Simulation summary

crystal & symmetry & theory & remark & mixing energy relative to CdAlAsSe and CdAlSbSe in the R3m structure [meV per atom] \\
\hline
Al$_{3}$Cd$_{3}$SbAs$_{2}$Se$_{3}$ & No. 8 & HISS & doubtful: it includes the strain energy of another functional's geometry & 0.276 \\